Task: estimate the DFT-PBEsol result for MgZnTe<sub>2</sub> [P-4m2, no. 115] (+2% isotropic strain within the (001) plane).
Answer: lattice parameter along the a axis 4.489 Å, cell length c 6.169 Å, volumetric mass density 4.608 g/cm^3, nearest-neighbor distance averaged over all atoms 2.696 Å, d<sub>min</sub>(Zn–first shell) 2.667 Å and first-shell Zn bond distance (max.) 2.667 Å

Q: What does DFT-PBE give for TiNbRuCo [P4mm, no. 99]?
A: The volumetric mass density is 8.538 g/cm^3, the nearest-neighbor distance averaged over all atoms is 2.636 Å, the lattice parameter along the a axis is 3.066 Å, the cell length c is 6.223 Å and the Nb-site bond length averaged over the 14 nearest neighbours is 2.870 Å.

Task: estimate the HSE06@PBE result for HfSnS<sub>4</sub> [P-3m1, no. 164].
Answer: theoretical energy gap 1.8 eV

Q: What does DFT-PBEsol give for Hf<sub>2</sub>WTaO<sub>8</sub> [Cmmm, no. 65] (remark: doubtful)?
A: The near-Fermi-level density of states (DOS, window half-width ≈ 0.4 eV) is 0.500 states/eV per atom.